{"compound": "alpha-germanium", "system": "substitutional Si complexed with substitutional S (Si_Ge–S_Ge), at the measured lattice, charge +1, spin 1/2, about Cs symmetry, nucleus: Ge with 4 Ge at 2.44 to 2.45 Å, 3.92 Å from the atom with the most spin, mean of 2 alike", "method": "HSE06", "remark": "the isotropic part lacks core polarization", "isotropic ⁷³Ge hyperfine coupling a [MHz]": -17.5, "axial ⁷³Ge hyperfine coupling b (A∥ = a + 2b) [MHz]": -1.45}
{"compound": "zinc-blende SiGe", "space_group": "F-43m", "system": "Fe on Si's site, an ordered alloy, charge -2, spin 2, about Td symmetry, nucleus: Ge with 4 Si at 2.39 to 2.40 Å, 6.06 Å from the atom with the most spin, mean of 12 alike", "method": "PBEsol on HSE06 geometries", "remark": "a mean over unlike nuclei or directions; the isotropic part lacks core polarization", "isotropic ⁷³Ge hyperfine coupling a [MHz]": -2.47, "axial ⁷³Ge hyperfine coupling b (A∥ = a + 2b) [MHz]": -0.22}